Relaxed structures from a DFT study of Zn at the coincidence interface of Ru(0001) with Ta-terminated WC-type TaN(0001)

They can include metastable forms and reference structures, such as a clean host or a free molecule. Learned potentials proposed many of the starting structures, and made any amorphous part.

A periodic cell (N39Ru95Ta52Zn), relaxed in r2SCAN with the first 42 atoms held:
187
Lattice="10.8172 0 0 -5.4086 9.368 0 -5.4086 3.1227 23.8692" pbc="T T T"
Ru -0.046 1.542 0.071
Ru 8.016 1.461 0.108
Ru 2.66 1.69 0.108
Ru -1.348 3.868 0.1
Ru 1.404 4 0.096
Ru -2.651 6.147 0.096
Ru -0.004 6.244 0.089
Ru 5.537 6.213 0.108
Ru 2.725 6.268 0.1
Ru -4.056 8.632 0.071
Ru -1.39 8.596 0.1
Ru 1.235 8.585 0.096
Ru 4.089 8.559 0.071
Ru 5.303 1.584 0.248
Ru 6.787 3.802 0.248
Ru 4.124 3.978 0.248
N 0.848 2.87 20.222
N -6.237 6.509 20.219
N -3.352 7.193 20.222
N 2.492 8.669 20.222
N -5.413 9.367 20.196
N -2.526 10.082 20.219
N -7.475 11.509 20.219
N 3.747 3.616 20.254
N -4.156 4.309 20.254
N -1.231 5.017 20.259
N 1.672 5.795 20.259
N -0.453 7.92 20.259
N 0.396 10.807 20.254
Ta 5.404 3.121 21.706
Ta -2.441 3.787 21.707
Ta 0.52 4.522 21.709
Ta 3.342 5.363 21.707
Ta -4.619 5.99 21.709
Ta -1.757 6.651 21.709
Ta 1.225 7.559 21.709
Ta -6.657 8.221 21.673
Ta -3.798 8.862 21.673
Ta -0.914 9.583 21.707
Ta -8.734 10.367 21.709
Ta -5.783 11.017 21.673
Ta -2.886 11.743 21.709
Ru -1.376 2.309 2.249
Ru 0 4.68 2.221
Ru -1.353 7.031 2.223
Ru 1.36 7.03 2.222
Ru -5.406 9.369 2.238
Ru -2.721 9.41 2.249
Ru 6.758 2.301 2.331
Ru 1.324 2.353 2.262
Ru 4.024 2.372 2.32
Ru -2.689 4.666 2.268
Ru 2.718 4.706 2.272
Ru 5.452 4.703 2.32
Ru 4.103 7.024 2.252
Ru -4.032 7.05 2.26
Ru 2.715 9.339 2.259
Ru -0.019 9.368 2.269
Ru 0.009 6.249 4.346
Ru 8.124 1.544 4.383
Ru -0.001 1.563 4.37
Ru 2.693 1.574 4.381
Ru 5.406 1.56 4.405
Ru -1.345 3.899 4.373
Ru 1.354 3.912 4.365
Ru 4.067 3.918 4.415
Ru 6.78 3.9 4.407
Ru -2.686 6.253 4.361
Ru 2.721 6.253 4.367
Ru 5.434 6.262 4.381
Ru -4.046 8.601 4.371
Ru -1.351 8.593 4.363
Ru 1.36 8.583 4.373
Ru 4.072 8.582 4.37
Ru -1.349 2.34 6.529
Ru 1.349 2.345 6.54
Ru 4.061 2.346 6.537
Ru -2.69 4.706 6.523
Ru -0.005 4.681 6.508
Ru 2.717 4.679 6.532
Ru 5.424 4.698 6.538
Ru -4.033 7.047 6.542
Ru 1.383 7.027 6.511
Ru 4.089 7.028 6.535
Ru -1.337 7.053 6.509
Ru -5.396 9.375 6.536
Ru -2.692 9.391 6.538
Ru 0.026 9.374 6.527
Ru 2.729 9.354 6.534
Ru 6.78 2.347 6.551
Ru 8.119 1.528 8.649
Ru 5.433 1.577 8.635
Ru -1.382 3.905 8.626
Ru 1.332 3.899 8.615
Ru 6.781 3.921 8.647
Ru 2.759 6.219 8.619
Ru -2.669 6.3 8.623
Ru 0.023 6.256 8.571
Ru -1.324 8.641 8.627
Ru 1.406 8.572 8.647
Ru -0.014 1.559 8.653
Ru 2.695 1.589 8.662
Ru 4.078 3.898 8.682
Ru 5.465 6.263 8.662
Ru -4.033 8.627 8.661
Ru 4.098 8.573 8.658
Ru -0.084 4.742 10.658
Ru 1.412 6.907 10.671
Ru -1.209 7.13 10.691
Ru -1.397 2.373 10.828
Ru 1.271 2.397 10.81
Ru 4.098 2.366 10.845
Zn 6.81 2.393 10.804
Ru 2.683 4.607 10.763
Ru 5.415 4.685 10.831
Ru -2.686 4.818 10.795
Ru 4.138 6.947 10.813
Ru -3.945 7.101 10.814
Ru -5.396 9.377 10.841
Ru 0.112 9.385 10.779
Ru -2.634 9.453 10.823
Ru 2.746 9.239 10.852
Ta 2.496 2.353 13.081
Ta 5.359 3.1 13.082
Ta -2.483 3.78 13.065
Ta 0.513 4.52 13.069
Ta 3.311 5.371 13.072
Ta -4.636 5.999 13.075
Ta -1.779 6.651 13.085
Ta 1.185 7.545 13.079
Ta -6.666 8.209 13.095
Ta -3.805 8.855 13.091
Ta -0.919 9.574 13.083
Ta 2.076 10.317 13.088
Ta -5.796 11.004 13.088
N 3.743 3.61 14.524
N -4.174 4.307 14.528
N -1.25 5.008 14.514
N 1.65 5.789 14.527
N -0.471 7.905 14.537
N 0.372 10.796 14.537
N -2.074 2.135 14.553
N 0.837 2.861 14.555
N 4.562 6.507 14.564
N -3.368 7.189 14.563
N 2.476 8.67 14.556
N -5.426 9.357 14.578
N -2.541 10.069 14.565
Ta -2.505 3.826 15.948
Ta 0.408 4.56 15.947
Ta 2.485 2.402 15.956
Ta 5.395 3.117 15.952
Ta 3.316 5.289 15.953
Ta -4.59 5.993 15.956
Ta -1.682 6.708 15.953
Ta 1.223 7.445 15.953
Ta -6.676 8.165 15.963
Ta -3.763 8.876 15.963
Ta -0.86 9.599 15.957
Ta 2.057 10.325 15.957
Ta -5.834 11.043 15.959
N 0.827 2.886 17.389
N 3.736 3.606 17.392
N -4.168 4.312 17.391
N -1.254 5.034 17.39
N 1.652 5.767 17.391
N -6.252 6.479 17.391
N -3.338 7.19 17.392
N -0.435 7.918 17.394
N 2.473 8.645 17.391
N -5.421 9.364 17.388
N -2.508 10.086 17.392
N 0.397 10.804 17.393
N -7.503 11.524 17.389
Ta 5.401 3.12 18.832
Ta -2.497 3.833 18.827
Ta 0.416 4.565 18.831
Ta 3.322 5.291 18.828
Ta -4.581 5.995 18.826
Ta -1.673 6.712 18.833
Ta 1.231 7.448 18.833
Ta -6.669 8.167 18.815
Ta -3.754 8.88 18.815
Ta -0.85 9.602 18.83
Ta -8.752 10.325 18.826
Ta -5.828 11.048 18.814
Ta -2.917 11.774 18.826

A periodic cell (N39Ru95Ta52Zn), relaxed in r2SCAN with the first 42 atoms held:
187
Lattice="10.8172 0 0 -5.4086 9.368 0 -5.4086 3.1227 23.8692" pbc="T T T"
Ru -0.046 1.542 0.071
Ru 8.016 1.461 0.108
Ru 2.66 1.69 0.108
Ru -1.348 3.868 0.1
Ru 1.404 4 0.096
Ru -2.651 6.147 0.096
Ru -0.004 6.244 0.089
Ru 5.537 6.213 0.108
Ru 2.725 6.268 0.1
Ru -4.056 8.632 0.071
Ru -1.39 8.596 0.1
Ru 1.235 8.585 0.096
Ru 4.089 8.559 0.071
Ru 5.303 1.584 0.248
Ru 6.787 3.802 0.248
Ru 4.124 3.978 0.248
N 0.848 2.87 20.222
N -6.237 6.509 20.219
N -3.352 7.193 20.222
N 2.492 8.669 20.222
N -5.413 9.367 20.196
N -2.526 10.082 20.219
N -7.475 11.509 20.219
N 3.747 3.616 20.254
N -4.156 4.309 20.254
N -1.231 5.017 20.259
N 1.672 5.795 20.259
N -0.453 7.92 20.259
N 0.396 10.807 20.254
Ta 5.404 3.121 21.706
Ta -2.441 3.787 21.707
Ta 0.52 4.522 21.709
Ta 3.342 5.363 21.707
Ta -4.619 5.99 21.709
Ta -1.757 6.651 21.709
Ta 1.225 7.559 21.709
Ta -6.657 8.221 21.673
Ta -3.798 8.862 21.673
Ta -0.914 9.583 21.707
Ta -8.734 10.367 21.709
Ta -5.783 11.017 21.673
Ta -2.886 11.743 21.709
Ru -1.38 2.305 2.248
Ru -0.004 4.68 2.219
Ru -1.359 7.031 2.219
Ru 1.355 7.027 2.222
Ru -5.411 9.367 2.24
Ru -2.727 9.409 2.25
Ru 6.752 2.297 2.318
Ru 1.319 2.351 2.26
Ru 4.018 2.37 2.32
Ru -2.696 4.665 2.279
Ru 2.712 4.705 2.271
Ru 5.447 4.703 2.321
Ru -4.037 7.048 2.26
Ru 4.099 7.022 2.253
Ru 2.709 9.337 2.263
Ru -0.025 9.366 2.271
Ru 8.113 1.539 4.388
Ru -0.009 1.558 4.369
Ru 2.684 1.571 4.381
Ru 5.396 1.556 4.405
Ru -1.351 3.896 4.362
Ru 1.347 3.911 4.361
Ru 4.058 3.916 4.407
Ru 6.77 3.895 4.404
Ru -0.001 6.246 4.351
Ru 2.712 6.25 4.368
Ru -2.695 6.251 4.363
Ru 5.424 6.258 4.392
Ru -4.054 8.599 4.373
Ru -1.36 8.594 4.362
Ru 1.35 8.578 4.365
Ru 4.063 8.579 4.376
Ru -1.362 2.326 6.518
Ru 1.336 2.345 6.54
Ru 4.048 2.342 6.545
Ru 6.765 2.336 6.533
Ru -2.708 4.698 6.529
Ru -0.009 4.683 6.498
Ru 2.698 4.676 6.528
Ru 5.409 4.694 6.541
Ru -4.05 7.044 6.529
Ru -1.344 7.05 6.501
Ru 1.364 7.013 6.511
Ru 4.078 7.016 6.543
Ru -5.406 9.37 6.538
Ru -2.706 9.385 6.539
Ru 0.011 9.369 6.53
Ru 2.715 9.358 6.544
Ru -1.389 3.883 8.576
Ru 1.312 3.895 8.624
Ru 6.763 3.903 8.622
Ru -0.006 6.249 8.595
Ru 2.741 6.212 8.623
Ru -2.687 6.295 8.615
Ru -1.34 8.63 8.625
Ru 1.385 8.553 8.622
Ru 8.111 1.533 8.679
Ru -0.028 1.554 8.655
Ru 2.674 1.591 8.67
Ru 5.417 1.565 8.656
Ru 4.058 3.897 8.663
Ru 5.458 6.248 8.685
Ru -4.051 8.613 8.658
Ru 4.086 8.565 8.659
Ru -0.146 4.729 10.684
Zn -2.758 4.823 10.709
Ru 1.387 6.893 10.682
Ru -1.209 7.175 10.722
Ru -1.452 2.348 10.834
Ru 4.102 2.349 10.82
Ru 6.728 2.329 10.799
Ru 1.23 2.405 10.826
Ru 2.672 4.595 10.764
Ru 4.115 6.946 10.823
Ru -3.979 7.12 10.845
Ru 2.719 9.254 10.803
Ru -5.398 9.382 10.84
Ru 0.115 9.389 10.759
Ru -2.661 9.456 10.809
Ru 5.39 4.64 10.866
Ta 2.517 2.377 13.069
Ta 5.417 3.131 13.1
Ta -2.454 3.762 13.088
Ta 0.505 4.534 13.08
Ta 3.318 5.365 13.076
Ta -4.63 6.007 13.078
Ta -1.758 6.635 13.082
Ta 1.205 7.557 13.079
Ta -6.666 8.224 13.087
Ta -3.798 8.867 13.09
Ta -0.922 9.571 13.068
Ta 2.08 10.368 13.069
Ta -5.786 11.019 13.091
N 3.742 3.619 14.53
N -4.171 4.308 14.548
N -1.227 5.014 14.532
N 1.66 5.801 14.529
N -0.463 7.911 14.529
N 0.392 10.806 14.531
N -2.066 2.161 14.551
N 0.847 2.871 14.556
N 4.572 6.514 14.558
N -3.361 7.192 14.559
N 2.485 8.673 14.556
N -5.418 9.369 14.576
N -2.527 10.077 14.557
Ta 2.492 2.407 15.954
Ta 5.4 3.12 15.958
Ta -2.498 3.837 15.954
Ta 0.418 4.566 15.953
Ta 3.324 5.295 15.953
Ta -4.582 5.998 15.959
Ta -1.675 6.713 15.954
Ta 1.231 7.452 15.952
Ta -6.669 8.173 15.96
Ta -3.755 8.882 15.96
Ta -0.851 9.604 15.951
Ta 2.065 10.329 15.954
Ta -5.826 11.05 15.961
N 0.834 2.89 17.39
N 3.74 3.609 17.393
N -4.162 4.316 17.395
N -1.25 5.038 17.394
N 1.658 5.772 17.393
N -6.246 6.484 17.39
N -3.332 7.195 17.392
N -0.43 7.922 17.392
N 2.479 8.65 17.39
N -5.415 9.368 17.388
N -2.503 10.09 17.389
N 0.402 10.806 17.392
N -7.498 11.529 17.39
Ta 5.403 3.121 18.834
Ta -2.494 3.835 18.83
Ta 0.419 4.567 18.834
Ta 3.325 5.293 18.829
Ta -4.578 5.998 18.827
Ta -1.67 6.715 18.833
Ta 1.234 7.451 18.833
Ta -6.666 8.169 18.814
Ta -3.751 8.882 18.814
Ta -0.847 9.604 18.828
Ta -8.75 10.328 18.825
Ta -5.826 11.05 18.814
Ta -2.914 11.775 18.826

A periodic cell (N39Ru95Ta52Zn), relaxed in r2SCAN with the first 42 atoms held:
187
Lattice="10.8172 0 0 -5.4086 9.368 0 -5.4086 3.1227 23.8692" pbc="T T T"
Ru -0.046 1.542 0.071
Ru 8.016 1.461 0.108
Ru 2.66 1.69 0.108
Ru -1.348 3.868 0.1
Ru 1.404 4 0.096
Ru -2.651 6.147 0.096
Ru -0.004 6.244 0.089
Ru 5.537 6.213 0.108
Ru 2.725 6.268 0.1
Ru -4.056 8.632 0.071
Ru -1.39 8.596 0.1
Ru 1.235 8.585 0.096
Ru 4.089 8.559 0.071
Ru 5.303 1.584 0.248
Ru 6.787 3.802 0.248
Ru 4.124 3.978 0.248
N 0.848 2.87 20.222
N -6.237 6.509 20.219
N -3.352 7.193 20.222
N 2.492 8.669 20.222
N -5.413 9.367 20.196
N -2.526 10.082 20.219
N -7.475 11.509 20.219
N 3.747 3.616 20.254
N -4.156 4.309 20.254
N -1.231 5.017 20.259
N 1.672 5.795 20.259
N -0.453 7.92 20.259
N 0.396 10.807 20.254
Ta 5.404 3.121 21.706
Ta -2.441 3.787 21.707
Ta 0.52 4.522 21.709
Ta 3.342 5.363 21.707
Ta -4.619 5.99 21.709
Ta -1.757 6.651 21.709
Ta 1.225 7.559 21.709
Ta -6.657 8.221 21.673
Ta -3.798 8.862 21.673
Ta -0.914 9.583 21.707
Ta -8.734 10.367 21.709
Ta -5.783 11.017 21.673
Ta -2.886 11.743 21.709
Ru -1.369 2.299 2.245
Ru 0.006 4.673 2.231
Ru -1.349 7.025 2.22
Ru 1.367 7.023 2.219
Ru -5.399 9.362 2.242
Ru 1.328 2.343 2.26
Ru 6.764 2.292 2.318
Ru 4.03 2.363 2.321
Ru -2.683 4.659 2.271
Ru 2.724 4.7 2.267
Ru 5.459 4.696 2.322
Ru -4.024 7.041 2.265
Ru 4.11 7.017 2.253
Ru 2.722 9.333 2.263
Ru -2.714 9.401 2.251
Ru -0.014 9.361 2.269
Ru 0.022 6.237 4.341
Ru 0.011 1.548 4.381
Ru 5.42 1.545 4.407
Ru 8.132 1.53 4.381
Ru 2.708 1.556 4.38
Ru -1.332 3.883 4.363
Ru 1.368 3.898 4.359
Ru 4.086 3.904 4.405
Ru 6.789 3.884 4.407
Ru -2.675 6.24 4.372
Ru 2.736 6.24 4.37
Ru 5.448 6.249 4.386
Ru -4.032 8.588 4.377
Ru -1.339 8.584 4.364
Ru 1.372 8.571 4.362
Ru 4.084 8.571 4.377
Ru -1.336 2.311 6.517
Ru 1.372 2.315 6.524
Ru 4.085 2.324 6.546
Ru -2.68 4.688 6.519
Ru 0.02 4.665 6.504
Ru 2.745 4.667 6.503
Ru 5.448 4.677 6.545
Ru -1.322 7.032 6.494
Ru 1.403 7.008 6.498
Ru 4.104 7.004 6.541
Ru 0.043 9.35 6.536
Ru 2.743 9.342 6.546
Ru -5.377 9.358 6.541
Ru -2.67 9.366 6.54
Ru 6.8 2.327 6.551
Ru -4.006 7.023 6.551
Ru 0.049 6.237 8.545
Ru -1.355 3.866 8.579
Ru 1.381 3.871 8.554
Ru 2.784 6.186 8.632
Ru 1.42 8.528 8.634
Ru -1.3 8.599 8.642
Ru 0.008 1.545 8.669
Ru 5.46 1.543 8.666
Ru 8.152 1.514 8.673
Ru 2.718 1.561 8.662
Ru 4.105 3.873 8.656
Ru 6.812 3.903 8.67
Ru 5.49 6.24 8.665
Ru -2.625 6.266 8.653
Ru -4.012 8.596 8.665
Ru 4.117 8.551 8.661
Zn -0.05 4.651 10.557
Ru 2.728 4.554 10.747
Ru 1.445 6.852 10.709
Ru -1.163 7.086 10.732
Ru -1.4 2.321 10.832
Ru 4.149 2.319 10.819
Ru 1.301 2.371 10.819
Ru 6.778 2.361 10.815
Ru 5.454 4.622 10.802
Ru -2.706 4.746 10.828
Ru 4.17 6.942 10.814
Ru -3.895 7.083 10.831
Ru 2.747 9.218 10.825
Ru -5.379 9.351 10.842
Ru -2.625 9.429 10.81
Ru 0.135 9.366 10.78
Ta 2.492 2.402 13.074
Ta 5.377 3.121 13.094
Ta -2.491 3.784 13.103
Ta 0.434 4.574 13.06
Ta 3.284 5.389 13.058
Ta -4.659 6.003 13.073
Ta -1.815 6.676 13.097
Ta 1.176 7.556 13.081
Ta -6.684 8.226 13.092
Ta -3.816 8.871 13.089
Ta -0.933 9.587 13.073
Ta 2.07 10.362 13.073
Ta -5.791 11.031 13.091
N 0.827 2.897 14.535
N 3.719 3.632 14.527
N -4.189 4.321 14.54
N -1.275 5.039 14.539
N 1.629 5.801 14.52
N -0.489 7.923 14.537
N 0.376 10.813 14.53
N -2.086 2.144 14.566
N 4.546 6.519 14.56
N -3.392 7.203 14.57
N 2.466 8.675 14.558
N -5.433 9.374 14.576
N -2.548 10.091 14.557
Ta 0.396 4.577 15.943
Ta 3.304 5.301 15.949
Ta 2.476 2.418 15.952
Ta 5.383 3.129 15.955
Ta -2.516 3.839 15.962
Ta -4.604 6.006 15.959
Ta -1.695 6.724 15.961
Ta 1.212 7.457 15.953
Ta -6.686 8.177 15.961
Ta -3.773 8.892 15.962
Ta -0.868 9.614 15.954
Ta 2.05 10.332 15.956
Ta -5.842 11.057 15.96
N 0.821 2.898 17.387
N 3.728 3.615 17.391
N -4.176 4.321 17.396
N -1.259 5.043 17.395
N 1.643 5.775 17.389
N -6.261 6.488 17.391
N -3.346 7.2 17.395
N -0.442 7.928 17.395
N 2.466 8.653 17.391
N -5.428 9.373 17.388
N -2.514 10.097 17.389
N 0.391 10.812 17.393
N -7.508 11.531 17.392
Ta 5.397 3.124 18.833
Ta -2.501 3.837 18.831
Ta 0.413 4.57 18.832
Ta 3.318 5.296 18.828
Ta -4.585 6 18.828
Ta -1.676 6.717 18.835
Ta 1.228 7.452 18.833
Ta -6.672 8.171 18.815
Ta -3.757 8.885 18.815
Ta -0.853 9.607 18.829
Ta -8.756 10.329 18.827
Ta -5.831 11.052 18.814
Ta -2.92 11.778 18.825

A periodic cell (N39Ru95Ta52Zn), relaxed in r2SCAN with the first 42 atoms held:
187
Lattice="10.8172 0 0 -5.4086 9.368 0 -5.4086 3.1227 23.8692" pbc="T T T"
Ru -0.046 1.542 0.071
Ru 8.016 1.461 0.108
Ru 2.66 1.69 0.108
Ru -1.348 3.868 0.1
Ru 1.404 4 0.096
Ru -2.651 6.147 0.096
Ru -0.004 6.244 0.089
Ru 5.537 6.213 0.108
Ru 2.725 6.268 0.1
Ru -4.056 8.632 0.071
Ru -1.39 8.596 0.1
Ru 1.235 8.585 0.096
Ru 4.089 8.559 0.071
Ru 5.303 1.584 0.248
Ru 6.787 3.802 0.248
Ru 4.124 3.978 0.248
N 0.848 2.87 20.222
N -6.237 6.509 20.219
N -3.352 7.193 20.222
N 2.492 8.669 20.222
N -5.413 9.367 20.196
N -2.526 10.082 20.219
N -7.475 11.509 20.219
N 3.747 3.616 20.254
N -4.156 4.309 20.254
N -1.231 5.017 20.259
N 1.672 5.795 20.259
N -0.453 7.92 20.259
N 0.396 10.807 20.254
Ta 5.404 3.121 21.706
Ta -2.441 3.787 21.707
Ta 0.52 4.522 21.709
Ta 3.342 5.363 21.707
Ta -4.619 5.99 21.709
Ta -1.757 6.651 21.709
Ta 1.225 7.559 21.709
Ta -6.657 8.221 21.673
Ta -3.798 8.862 21.673
Ta -0.914 9.583 21.707
Ta -8.734 10.367 21.709
Ta -5.783 11.017 21.673
Ta -2.886 11.743 21.709
Ru -1.387 2.301 2.248
Ru -0.01 4.674 2.221
Ru -1.365 7.025 2.219
Ru 1.35 7.023 2.221
Ru 4.091 7.019 2.249
Ru -5.419 9.364 2.237
Ru 1.313 2.346 2.263
Ru 6.746 2.294 2.319
Ru 4.012 2.365 2.322
Ru -2.7 4.661 2.269
Ru 2.706 4.701 2.272
Ru 5.44 4.697 2.322
Ru -4.043 7.044 2.26
Ru 2.704 9.333 2.273
Ru -2.732 9.404 2.252
Ru -0.032 9.362 2.267
Ru -0.013 6.235 4.339
Ru 8.101 1.534 4.381
Ru -0.024 1.553 4.376
Ru 2.673 1.563 4.386
Ru 5.384 1.551 4.413
Ru -1.364 3.886 4.36
Ru 1.334 3.901 4.366
Ru 4.044 3.907 4.412
Ru 6.753 3.889 4.407
Ru -2.711 6.242 4.36
Ru 2.701 6.241 4.374
Ru 5.412 6.251 4.381
Ru -4.065 8.591 4.369
Ru -1.375 8.585 4.364
Ru 1.336 8.57 4.36
Ru 4.052 8.571 4.374
Ru -1.381 2.321 6.532
Ru 1.315 2.327 6.546
Ru 6.745 2.333 6.539
Ru -2.729 4.685 6.521
Ru -0.037 4.662 6.502
Ru 2.679 4.673 6.541
Ru 5.389 4.683 6.546
Ru -4.068 7.034 6.538
Ru -1.366 7.031 6.499
Ru 1.349 6.998 6.499
Ru 4.051 7.004 6.53
Ru 2.693 9.345 6.54
Ru -5.423 9.36 6.527
Ru -2.726 9.374 6.538
Ru -0.005 9.357 6.518
Ru 4.035 2.326 6.552
Ru 8.079 1.52 8.633
Ru -1.42 3.88 8.609
Ru 1.289 3.873 8.629
Ru -0.024 6.226 8.565
Ru -2.719 6.276 8.62
Ru 1.364 8.532 8.594
Ru -1.353 8.616 8.61
Ru 4.053 8.553 8.638
Ru -0.057 1.533 8.668
Ru 5.41 1.548 8.672
Ru 2.659 1.566 8.67
Ru 4.03 3.876 8.662
Ru 6.727 3.903 8.659
Ru 2.711 6.216 8.659
Ru 5.416 6.248 8.672
Ru -4.075 8.607 8.657
Ru -1.277 7.093 10.65
Ru -0.158 4.692 10.666
Ru 1.308 6.796 10.743
Ru -1.462 2.335 10.815
Ru 4.086 2.325 10.814
Ru 1.225 2.368 10.829
Ru 6.714 2.374 10.844
Ru 2.657 4.577 10.769
Ru 5.362 4.622 10.818
Ru -2.784 4.742 10.754
Ru 4.097 6.891 10.846
Ru -3.98 7.077 10.818
Zn 2.722 9.193 10.792
Ru 0.068 9.342 10.76
Ru -2.662 9.415 10.815
Ru -5.405 9.364 10.866
Ta 2.527 2.377 13.074
Ta 5.418 3.128 13.099
Ta -2.417 3.801 13.073
Ta 0.542 4.544 13.073
Ta 3.341 5.361 13.081
Ta -4.614 5.995 13.074
Ta -1.733 6.652 13.068
Ta 1.261 7.596 13.086
Ta -6.649 8.214 13.092
Ta -3.788 8.863 13.091
Ta -0.887 9.592 13.069
Ta 2.096 10.397 13.092
Ta -5.774 11.026 13.088
N 3.756 3.62 14.535
N -4.146 4.316 14.533
N -1.212 5.029 14.527
N 1.678 5.805 14.533
N -3.344 7.193 14.55
N -0.435 7.924 14.518
N 0.42 10.817 14.535
N -2.054 2.156 14.563
N 0.858 2.877 14.555
N 4.586 6.517 14.563
N 2.506 8.677 14.58
N -5.404 9.372 14.573
N -2.516 10.082 14.559
Ta -1.66 6.72 15.946
Ta 2.504 2.41 15.955
Ta 5.412 3.127 15.957
Ta -2.484 3.841 15.954
Ta 0.43 4.572 15.95
Ta 3.336 5.298 15.956
Ta -4.568 6.002 15.956
Ta 1.246 7.457 15.956
Ta -6.654 8.175 15.964
Ta -3.743 8.886 15.959
Ta -0.839 9.61 15.952
Ta 2.081 10.333 15.96
Ta -5.814 11.055 15.961
N 0.841 2.893 17.39
N 3.748 3.611 17.394
N -4.154 4.32 17.393
N -1.239 5.044 17.391
N 1.666 5.775 17.393
N -6.237 6.487 17.391
N -3.322 7.198 17.389
N -0.422 7.926 17.391
N 2.489 8.653 17.395
N -5.406 9.37 17.388
N -2.494 10.092 17.389
N 0.41 10.81 17.394
N -7.488 11.533 17.391
Ta 5.407 3.123 18.834
Ta -2.49 3.837 18.829
Ta 0.424 4.569 18.833
Ta 3.33 5.295 18.829
Ta -4.574 5.999 18.826
Ta -1.665 6.717 18.831
Ta 1.238 7.452 18.834
Ta -6.661 8.171 18.816
Ta -3.747 8.883 18.814
Ta -0.843 9.606 18.828
Ta -8.745 10.329 18.828
Ta -5.821 11.051 18.814
Ta -2.91 11.777 18.826
